beta-trisilicon tetranitride, C dopant on a Si site, charge +1, spin 1/2, about Cs symmetry, nucleus: C with 3 N at 1.37 to 1.40 Å, part of the defect, 2.51 Å from the atom with the most spin by DFT-HSE06 => principal ¹³C hyperfine value (smallest in size) -0.36 MHz, principal ¹³C hyperfine value (middle in size) -0.70 MHz, principal ¹³C hyperfine value (largest in size) 1.98 MHz, core-polarization part of the isotropic ¹³C hyperfine coupling -0.07 MHz
4H-carborundum, B dopant on a Si site, 4H polytype, charge 0, spin 1/2, on the hexagonal site of Si, about Cs symmetry, nucleus: C with 1 B at 1.65 Å and 3 Si at 1.91 to 1.92 Å, 3.12 Å from the atom with the most spin, mean of 2 alike by DFT-HSE06 => principal ¹³C hyperfine value (smallest in size) 3.47 MHz, principal ¹³C hyperfine value (middle in size) 3.74 MHz, principal ¹³C hyperfine value (largest in size) 16.8 MHz, core-polarization part of the isotropic ¹³C hyperfine coupling -4.64 MHz